With r²SCAN+rVV10, we obtain for the F-43m HoNiSb (110)/F-43m TbNiSb (110) interface a work of separation of 3.21 J m⁻², a shortest interatomic distance across the interface of 2.71 Å and an interface dipole barrier of 0.11 eV.
With r²SCAN with HSE06 band edges, we obtain for ZrNi on AlGaN2(000-1) (remark: this method failed its lab check) an n-type Schottky barrier height of 1.57 eV and a p-type Schottky barrier height of 2.61 eV.
Calculations on the P6₃/mmc Be (0001)/I-42d AgGaTe₂ (110) interface with r²SCAN+rVV10 yield a shortest interatomic distance across the interface of 2.35 Å and an interface dipole barrier of 1.03 eV.
With r²SCAN with HSE06 band edges, we obtain for CaCo on top of a-HfO₂ (remark: a learned potential made the glass; doubtful) a p-type Schottky barrier height of 4.624 eV.